monoclinic HfO2 [P21/c], Lu on Hf's site next to Sn on Hf's site, in its lowest form at each charge by HSE (remark: not checked against measurements) → formation energy change ΔE$_{form}$ at the VBM for defect charge -1 and a -1.5% hydrostatic change in cell volume 124 meV, formation energy change ΔE$_{form}$ at the VBM for defect charge -1 and a +1.5% hydrostatic change in cell volume -117 meV, formation enthalpy change of the defect in charge state -1 with -2% equibiaxial strain in the (001) plane, Fermi energy at the valence-band edge 192 meV, formation enthalpy change of the defect in charge state -1 with +2% equibiaxial strain in the (001) plane, Fermi energy at the valence-band edge -168 meV, ΔE$_{f}$ (q = -1, E$_{F}$ = E$_{VBM}$) at -1% strain under uniaxial stress along [100] 72 meV, ΔE$_{f}$ (q = -1, E$_{F}$ = E$_{VBM}$) at +1% strain under uniaxial stress along [100] -73 meV
2H-AlN, scandium dopant on an aluminum site adjacent to a missing nitrogen atom, charge-state-specific ground-state geometry by HSE (remark: not checked against measurements) → hydrostatic strain-induced shift in formation energy for charge state q = 0 at ΔV/V = -1.5% 88 meV, hydrostatic strain-induced shift in formation energy for charge state q = 0 at ΔV/V = +1.5% -95 meV, E$_{form}$(ε$_{biax}$ = -2%) − E$_{form}$(ε$_{biax}$ = 0), (001) plane, q = 0 318 meV, E$_{form}$(ε$_{biax}$ = +2%) − E$_{form}$(ε$_{biax}$ = 0), (001) plane, q = 0 -368 meV, formation enthalpy change of the defect in charge state 0 with uniaxial loading along [100] to -1% strain, preferred orientation 40 meV, formation enthalpy change of the defect in charge state 0 with uniaxial loading along [100] to +1% strain, preferred orientation -101 meV